Within DFT-r2SCAN, LaCoGa$_{3}$ (I4mm) is found to have a states at the Fermi level per eV per atom of its element (La 5d) of 0.29, a states at the Fermi level per eV per atom of its element (La 4f) of 0.070, a states at the Fermi level per eV per atom of its element (Co 3d) of 0.51, a states at the Fermi level per eV per atom of its element (Ga 4s) of 0.032 and a states at the Fermi level per eV per atom of its element (Ga 4p) of 0.19.

ScRhIrSi2 (I-4m2) was studied in DFT-r2SCAN, where its states at the Fermi level per eV per atom of its element (Sc 3d) equals 0.76, its states at the Fermi level per eV per atom of its element (Rh 4d) equals 0.30, its states at the Fermi level per eV per atom of its element (Ir 5d) equals 0.31 and its states at the Fermi level per eV per atom of its element (Si 3p) equals 0.19.

SrScRuO$_{6}$ (P312) was studied in DFT-r2SCAN, where its states at the Fermi level per eV per atom of its element (Sr 4d) equals 0.072, its states at the Fermi level per eV per atom of its element (Sc 3d) equals 0.069, its states at the Fermi level per eV per atom of its element (Ru 4d) equals 1.16 and its states at the Fermi level per eV per atom of its element (O 2p) equals 0.26.

Within DFT-r2SCAN, VMo (Imma) is found to have a states at the Fermi level per eV per atom of its element (V 3d) of 0.78 and a states at the Fermi level per eV per atom of its element (Mo 4d) of 0.33.

Within r2SCAN+rVV10, Ca$_{3}$AgSn$_{3}$Bi$_{2}$ (P$\bar{6}$2m) is found to have a states at the Fermi level per eV per atom of its element (Ca 3d) of 0.30, a states at the Fermi level per eV per atom of its element (Ag 4d) of 0.078, a states at the Fermi level per eV per atom of its element (Sn 5s) of 0.098, a states at the Fermi level per eV per atom of its element (Sn 5p) of 0.50, a states at the Fermi level per eV per atom of its element (Bi 6s) of 0.044 and a states at the Fermi level per eV per atom of its element (Bi 6p) of 0.42.

Within DFT-r2SCAN, LaCe$_{2}$Rh$_{2}$Pd$_{2}$Si$_{4}$ (Immm) is found to have a states at the Fermi level per eV per atom of its element (Si 3p) of 0.41.

Y6SiTe5 (C2/m) was studied in r2SCAN+rVV10, where its states at the Fermi level per eV per atom of its element (Y 4d) equals 0.83, its states at the Fermi level per eV per atom of its element (Si 3p) equals 0.051, its states at the Fermi level per eV per atom of its element (Te 5s) equals 0.004 and its states at the Fermi level per eV per atom of its element (Te 5p) equals 0.069.

Within DFT-r2SCAN, In2Ga7 (P-31m) is found to have a states at the Fermi level per eV per atom of its element (In 5s) of 0.087, a states at the Fermi level per eV per atom of its element (In 5p) of 0.24, a states at the Fermi level per eV per atom of its element (Ga 4s) of 0.082 and a states at the Fermi level per eV per atom of its element (Ga 4p) of 0.28.

Within DFT-r2SCAN, RhCuAl$_{2}$ (P4/mmm) is found to have a states at the Fermi level per eV per atom of its element (Rh 4d) of 0.52, a states at the Fermi level per eV per atom of its element (Cu 3d) of 0.089 and a states at the Fermi level per eV per atom of its element (Al 3p) of 0.25.

BaIn2As2 (P63/mmc) was studied in r2SCAN+rVV10, where its states at the Fermi level per eV per atom of its element (Ba 5d) equals 0.00, its states at the Fermi level per eV per atom of its element (In 5s) equals 0.001, its states at the Fermi level per eV per atom of its element (In 5p) equals 0.00, its states at the Fermi level per eV per atom of its element (As 4s) equals 0.00 and its states at the Fermi level per eV per atom of its element (As 4p) equals 0.002.

Within DFT-r2SCAN, ordered Ba$_{0.5}$Sr$_{0.5}$Cu$_{2}$ (Immm) is found to have a states at the Fermi level per eV per atom of its element (Ba 5d) of 0.60, a states at the Fermi level per eV per atom of its element (Sr 4d) of 0.35 and a states at the Fermi level per eV per atom of its element (Cu 3d) of 0.055.

Zr$_{3}$Pd$_{2}$Zn$_{7}$ (R$\bar{3}$m) was studied in DFT-r2SCAN, where its states at the Fermi level per eV per atom of its element (Zr 4d) equals 1.24, its states at the Fermi level per eV per atom of its element (Pd 4d) equals 0.22 and its states at the Fermi level per eV per atom of its element (Zn 3d) equals 0.015.